PtZn₄Co₄ (Cm)
functional: PET-OMat-S (machine-learned potential)
isotropic shear modulus μ (Hill approximation): 45.41 GPa
VRH Young's modulus: 122.7 GPa
highest Γ-point phonon frequency of the simulation cell: 222.4 cm⁻¹
energy of mixing ΔE_mix (reference states: PtZn₈ and PtCo₈, both in space group I4/mmm): 37.93 meV atom⁻¹
ν_H: 0.351
longitudinal wave speed c_L in a polycrystal: 4.444 km s⁻¹